Computed values

Task: estimate the r2SCAN result for the (111) surface of NiIr3Ge4 in Pm (no spin).
Answer: specific surface energy 1.68 J/m^2